{"formula": "C5H6N4OS", "sg": "#15", "xc": "r2SCAN+rVV10 shifted to the HSE06 gap", "long-wavelength index of refraction": 1.91, "optical permittivity ε_opt": 3.63, "RI at 589 nm": 2.00, "optical birefringence (λ → ∞)": 0.429, "birefringence value (Δn) at λ = 589 nm": 0.549, "Abbe's number": 11}
{"formula": "Fe2Co3Pt", "sg": "#2", "xc": "r²SCAN", "total magnetic moment per atom [μB/atom]": 2.0}
{"formula": "Ca2Pt4Ga3Sb", "sg": "#115", "xc": "r²SCAN", "resistivity–mean free path product along the worst axis [×10⁻¹⁶ Ω m²]": 37.2}
{"formula": "Ba3MgSn", "sg": "#14", "xc": "r²SCAN", "Ba 5p electron count per atom (filled states)": 6.0, "mean energy of the filled barium 5p states measured from the Fermi level [eV]": -14.58, "Sn 5s electron count per atom (filled states)": 1.8, "mean energy of the filled tin 5s states measured from the Fermi level [eV]": -6.89, "Sn 5p electron count per atom (filled states)": 4.4, "mean energy of the filled tin 5p states measured from the Fermi level [eV]": -1.46}
{"formula": "Y2Pt4Al3Si", "sg": "#115", "xc": "r²SCAN", "interband imaginary permittivity ε″ at 3 eV": 9.9, "interband imaginary permittivity ε″ at 5 eV": 8.3}
{"formula": "MgGeTeO6", "sg": "#163", "xc": "r²SCAN", "Te 5p electron count per atom (filled states)": 1.2, "occupied Te 5p band centre relative to the VBM [eV]": -5.18, "O 2p electron count per atom (filled states)": 5.1, "occupied O 2p band centre relative to the VBM [eV]": -2.42}
{"formula": "SrMn(SeO3)2", "sg": "#14", "xc": "r2SCAN+U", "electron effective mass at 8° from the normal to the bc plane [mₑ]": 4.4, "me* at 8° from c [mₑ]": 6.5, "electron effective mass along b [mₑ]": 11}
{"formula": "La6SnS5", "sg": "#12", "xc": "r2SCAN+rVV10", "electric field gradient Vzz at Sn [×10²¹ V/m²]": 0.86, "asymmetry parameter of the electric field gradient at Sn": 0.32}